First-principles data

Calculations on GaSiO3 [P-31m] with DFT-HSE06 yield a calculated E_gap of 5.44 eV.
Calculations on Ba6PdPt [P-31c] with DFT-r2SCAN yield a calculated E_gap of 0.00 eV.
Calculations on InLiO4Pb [Imma] with DFT-HSE06 yield a calculated E_gap of 2.68 eV.
With DFT-HSE06, we obtain for InSe3 [P1] a calculated E_gap of 1.67 eV.
With DFT-HSE06, we obtain for spinel Ga2O4Zn a calculated E_gap of 4.36 eV.
Calculations on CuInMg2S4 [Pmn21] with DFT-HSE06 yield a calculated E_gap of 2.43 eV.
With DFT-HSE06, we obtain for Ba2Cr2O13Ti4 [C2/m] a calculated E_gap of 3.61 eV.
With DFT-HSE06, we obtain for Al2PbTe4 [P4/nbm] a calculated E_gap of 1.45 eV.